Simulation summary

crystal & case & theory & remark & result \\
\hline
aqueous-phase Si–C bond cleavage by H2O in a Si(OH)$_{3}$-CH$_{3}$ cluster model of low-k organosilicate glass & direct pathway with no adduct intermediate, in pure water, 2 extra water molecules treated explicitly & PBE0-D3(BJ)/SMD//B3LYP-D4 & this method missed its lab check; the change with temperature is unreliable & log10 of the Eyring rate per bond in s⁻¹ (80 °C, in pure water) -19.4; log10 of the Eyring rate per bond in s⁻¹ (160 °C, in pure water) -15.3 \\
cleavage of the W–O bond by aqueous OH⁻ in the WO$_{2}$(OH)-OWO$_{2}$OH cluster model of WO$_{3}$ & extra explicit H2O: 2, etchant: 1 mol/L, reaction type: hydrolysis & PBE0-D3(BJ)/SMD//B3LYP-D4 & this method missed its lab check; the change with temperature is unreliable; rough, as its top isn't a saddle; the metal has fewer neighbors than in many solids, so may react far more easily than its film; the metal may hold too few waters; ωB97M-V's barriers on metals are below measured ones; forms with a further bridge, which can be much lower, were left out & log10 of the Eyring rate per bond in s⁻¹ (80 °C, 1 mol/L of etchant) 8.6 \\
the aqueous cleavage of the Al-N bond of AlF2(H2O)-NHAl(OH)2(H2O) (a cluster model of AlN) by OH⁻ & 3 further explicit waters, etchant at 1 mol/L, hydrolysis & PBE0-D3(BJ)/SMD//B3LYP-D4 & this method missed its lab check; the change with temperature is unreliable; the metal has fewer neighbors than in many solids, so may react far more easily than its film; the metal may hold too few waters; ωB97M-V's barriers on metals are below measured ones; forms with a further bridge, which can be much lower, were left out & log10 of the Eyring rate per bond in s⁻¹ (80 °C, 1 mol/L of etchant) 7.4 \\
reaction of HF with GeH$_{2}$(SiH$_{3}$)–OH (model compound for SiGe) that cleaves the Ge–O linkage in aqueous solution & plus 3 explicit H2O, etchant conc. 1 M, proceeding associatively & ωB97M-V/C-PCM//B3LYP-D4 & this method missed its lab check & log10 of the Eyring rate per bond in s⁻¹ (25 °C, 1 mol/L of etchant) 0.9 \\
the aqueous cleavage of the Y-O bond of Y(OH)2(H2O)-OSi(OH)3 (a cluster model of a silicate of Y) by water & 3 further explicit waters, in pure water, hydrolysis & LC-ωPBE-D3(BJ)/SMD//B3LYP-D4 & this method missed its lab check; the change with temperature is unreliable; the metal has fewer neighbors than in many solids, so may react far more easily than its film; the metal may hold too few waters; ωB97M-V's barriers on metals are below measured ones; forms with a further bridge, which can be much lower, were left out & log10 of the Eyring rate per bond in s⁻¹ (80 °C, in pure water) 8.3; log10 of the Eyring rate per bond in s⁻¹ (160 °C, in pure water) 9.1 \\
splitting of GeH$_{2}$(OH)-SiH$_{3}$ (model cluster for SiGe) at its Ge–Si bond by the HF$_{2}$⁻ anion together with the NH$_{4}$⁺ cation in aqueous medium & 3 additional explicit water molecules, 1 M preassociated etchant, direct pathway without adduct formation & LC-ωPBE-D3(BJ)/SMD//B3LYP-D4 & this method missed its lab check; the change with temperature is unreliable; ωB97M-V's barriers for Ge and SiGe are far above those from measured etch rates & log10 of the Eyring rate per bond in s⁻¹ (80 °C, 1 mol/L of preassociated etchant) -12.6 \\
Si-O bond cleavage in the Si(OH)$_{3}$-OC$_{2}$H$_{5}$ cluster model of deposited SiO$_{2}$ by H$_{3}$PO$_{4}$ in aqueous solution & plus 3 explicit H2O, etchant conc. 1 M, proceeding associatively & PBE0-D3(BJ)/SMD//B3LYP-D4 & this method missed its lab check; the change with temperature is unreliable & log10 of the Eyring rate per bond in s⁻¹ (80 °C, 1 mol/L of etchant) 2.7; log10 of the Eyring rate per bond in s⁻¹ (160 °C, 1 mol/L of etchant) 2.4 \\
the aqueous cleavage of the Ti-N bond of Ti(OH)3-NHTi(OH)3 (a cluster model of the oxidised surface of a nitride of Ti) by HF & 3 further explicit waters, etchant at 1 mol/L, a path on which the metal first binds the new group & LC-ωPBE-D3(BJ)/SMD//B3LYP-D4 & this method missed its lab check; the change with temperature is unreliable; rough, as its top isn't a saddle; the metal has fewer neighbors than in many solids, so may react far more easily than its film; the metal may hold too few waters; ωB97M-V's barriers on metals are below measured ones; forms with a further bridge, which can be much lower, were left out & log10 of the Eyring rate per bond in s⁻¹ (80 °C, 1 mol/L of etchant) 9.0 \\
breaking of the silicon-silicon bond in SiF$_{3}$-Si(OH)$_{3}$ (a molecular model of silicon) by the F⁻ ion in water & plus 3 explicit H2O, etchant conc. 1 M, proceeding associatively & ωB97M-V/C-PCM//B3LYP-D4 & this method missed its lab check; the change with temperature is unreliable & log10 of the Eyring rate per bond in s⁻¹ (80 °C, 1 mol/L of etchant) -0.6 \\
the aqueous cleavage of the Cd-S bond of Cd(OH)(H2O)2-SH (a cluster model of CdS) by HCl & 3 further explicit waters, etchant at 1 mol/L, its parts already together, a path on which the metal first binds the new group & ωB97M-V/C-PCM//B3LYP-D4 & this method missed its lab check; the change with temperature is unreliable; the metal has fewer neighbors than in many solids, so may react far more easily than its film; the metal may hold too few waters; ωB97M-V's barriers on metals are below measured ones & log10 of the Eyring rate per bond in s⁻¹ (80 °C, 1 mol/L of preassociated etchant) 4.8 \\
HF$_{2}$⁻-induced splitting of the Ti–N bond in the oxidized titanium nitride surface model Ti(OH)$_{3}$-NHTi(OH)$_{3}$ under aqueous conditions & microsolvated by 3 extra waters, 1 mol/L etchant, metal binds the entering ligand first & LC-ωPBE-D3(BJ)/SMD//B3LYP-D4 & this method missed its lab check; the change with temperature is unreliable; the metal has fewer neighbors than in many solids, so may react far more easily than its film; the metal may hold too few waters; ωB97M-V's barriers on metals are below measured ones; forms with a further bridge, which can be much lower, were left out & log10 of the Eyring rate per bond in s⁻¹ (80 °C, 1 mol/L of etchant) 9.5 \\
scission by aqueous HF2⁻ of the Nb–N bond in a NbO(OH)2-NHNbO(OH)2 cluster modeling the oxidized surface of niobium nitride & 3 added explicit waters, c(etchant) = 1 mol/L, via initial addition of the new group to the metal & PBE0-D3(BJ)/SMD//B3LYP-D4 & this method missed its lab check; the change with temperature is unreliable; the vibrations don't confirm a saddle; the metal has fewer neighbors than in many solids, so may react far more easily than its film; the metal may hold too few waters; ωB97M-V's barriers on metals are below measured ones; forms with a further bridge, which can be much lower, were left out & log10 of the Eyring rate per bond in s⁻¹ (80 °C, 1 mol/L of etchant) 8.7 \\
the aqueous cleavage of the In-N bond of InCl2(H2O)-NHIn(OH)2(H2O) (a cluster model of InN) by HF2⁻ & 3 further explicit waters, etchant at 1 mol/L, a path on which the metal first binds the new group & LC-ωPBE-D3(BJ)/SMD//B3LYP-D4 & this method missed its lab check; the change with temperature is unreliable; the metal has fewer neighbors than in many solids, so may react far more easily than its film; the metal may hold too few waters; ωB97M-V's barriers on metals are below measured ones; forms with a further bridge, which can be much lower, were left out & log10 of the Eyring rate per bond in s⁻¹ (80 °C, 1 mol/L of etchant) 2.6 \\
HCl-induced Ti–N bond rupture in the oxidized titanium nitride surface model TiF$_{3}$-NHTi(OH)$_{3}$ under aqueous conditions & pathway with the new ligand coordinating to the metal first, 3 additional explicit waters, preformed etchant complex at 1 mol/L & ωB97M-V/C-PCM//B3LYP-D4 & this method missed its lab check; the change with temperature is unreliable; the metal has fewer neighbors than in many solids, so may react far more easily than its film; the metal may hold too few waters; ωB97M-V's barriers on metals are below measured ones; forms with a further bridge, which can be much lower, were left out & log10 of the Eyring rate per bond in s⁻¹ (80 °C, 1 mol/L of preassociated etchant) 7.7 \\
oxidation of the Si-Si bond in the silicon cluster model SiH(SiH$_{3}$)$_{2}$-SiH$_{3}$ by H$_{2}$O$_{2}$ in aqueous solution & no further explicit waters, etchant at 1 mol/L, one-step oxidation & r2SCAN-D4/SMD//B3LYP-D4 & this method missed its lab check; the change with temperature is unreliable; another saddle is lower in this method & log10 of the Eyring rate per bond in s⁻¹ (80 °C, 1 mol/L of etchant) -11.0 \\
the aqueous cleavage of the Si-O bond of Si(OSi(OH)3)2(OH)-OSi(OH)3 (a cluster model of SiO2) by water (helped by H3PO4) & 3 further explicit waters, etchant at 1 mol/L, associative path & PBE0-D3(BJ)/SMD//B3LYP-D4 & this method missed its lab check; the change with temperature is unreliable & log10 of the Eyring rate per bond in s⁻¹ (80 °C, 1 mol/L of etchant) -0.5; log10 of the Eyring rate per bond in s⁻¹ (160 °C, 1 mol/L of etchant) -0.5 \\
aqueous reaction of H$_{2}$SO$_{4}$ with SiF$_{3}$–NHSiH$_{3}$ (a molecular model of silicon nitride) to cleave the Si–N linkage & 3 additional explicit water molecules, 1 M preassociated etchant, associative pathway & ωB97M-V/C-PCM//B3LYP-D4 & this method missed its lab check; the change with temperature is unreliable; counts from a minimum that may not be reached; rough, as its top isn't a saddle; ωB97M-V's Si-N barriers are far below those from measured etch rates & log10 of the Eyring rate per bond in s⁻¹ (80 °C, 1 mol/L of preassociated etchant) 4.7 \\
aqueous cleavage of the Ge-Ge bond of GeH-Ge at a corner of a ten-atom germanium cage capped with H, as on a (111) face (a cluster model of germanium), by HF$_{2}$⁻ & direct reaction in 1 M etchant without forming an adduct, 3 extra explicit solvent waters & r2SCAN-D4/SMD//B3LYP-D4 & this method missed its lab check; the change with temperature is unreliable; rough, as its top isn't a saddle; ωB97M-V's barriers for Ge and SiGe are far above those from measured etch rates & log10 of the Eyring rate per bond in s⁻¹ (80 °C, 1 mol/L of etchant) -10.8 \\
aqueous cleavage of the Si-O bond of Si(OH)-O at a corner of the cage Si4O6, whose other corners bear H (a cluster model of SiO2) by water (helped by H3PO4) & plus 3 explicit H2O, etchant conc. 1 M, proceeding associatively & PBE0-D3(BJ)/SMD//B3LYP-D4 & this method missed its lab check; the change with temperature is unreliable & log10 of the Eyring rate per bond in s⁻¹ (80 °C, 1 mol/L of etchant) 2.7; log10 of the Eyring rate per bond in s⁻¹ (160 °C, 1 mol/L of etchant) 2.6 \\
B-O bond-breaking reaction in wet etching of borosilicate glass (modeled as a B(OH)$_{2}$-OSi(OH)$_{3}$ cluster) by aqueous HF & plus 6 explicit H2O, etchant conc. 1 M, proceeding associatively & LC-ωPBE-D3(BJ)/SMD//B3LYP-D4 & this method missed its lab check; the change with temperature is unreliable & log10 of the Eyring rate per bond in s⁻¹ (80 °C, 1 mol/L of etchant) 3.8 \\
HF-induced Ti–N bond rupture in the oxidized titanium nitride surface model TiF$_{3}$-NHTi(OH)$_{3}$ under aqueous conditions & microsolvated by 3 extra waters, 1 mol/L etchant, metal binds the entering ligand first & ωB97M-V/C-PCM//B3LYP-D4 & this method missed its lab check; the change with temperature is unreliable; the metal has fewer neighbors than in many solids, so may react far more easily than its film; the metal may hold too few waters; ωB97M-V's barriers on metals are below measured ones; forms with a further bridge, which can be much lower, were left out & log10 of the Eyring rate per bond in s⁻¹ (80 °C, 1 mol/L of etchant) 8.3 \\
reaction of HF with Zr(OH)$_{3}$–OZr(OH)$_{3}$ (model compound for ZrO$_{2}$) that cleaves the Zr–O linkage in aqueous solution & no further explicit waters, etchant at 1 mol/L, a path on which the metal first binds the new group & ωB97M-V/C-PCM//B3LYP-D4 & this method missed its lab check; the change with temperature is unreliable; the metal has fewer neighbors than in many solids, so may react far more easily than its film; the metal may hold too few waters; ωB97M-V's barriers on metals are below measured ones; forms with a further bridge, which can be much lower, were left out & log10 of the Eyring rate per bond in s⁻¹ (80 °C, 1 mol/L of etchant) 1.2 \\
Si–O bond cleavage in Si(OSiH$_{3}$)F$_{2}$-OSiH$_{3}$ (a cluster model of SiO$_{2}$) by F⁻ in aqueous solution & plus 6 explicit H2O, etchant conc. 1 M, proceeding associatively & ωB97M-V/C-PCM//B3LYP-D4 & this method missed its lab check; the change with temperature is unreliable & log10 of the Eyring rate per bond in s⁻¹ (80 °C, 1 mol/L of etchant) 5.4 \\
the aqueous cleavage of the Ti-O bond of Ti(OH)3-OTi(OH)3 (a cluster model of TiO2) by HF & 4 further explicit waters, etchant at 1 mol/L, a path on which the metal first binds the new group & ωB97M-V/C-PCM//B3LYP-D4 & this method missed its lab check; the change with temperature is unreliable; the metal has fewer neighbors than in many solids, so may react far more easily than its film; the metal may hold too few waters; ωB97M-V's barriers on metals are below measured ones; forms with a further bridge, which can be much lower, were left out & log10 of the Eyring rate per bond in s⁻¹ (80 °C, 1 mol/L of etchant) 5.0 \\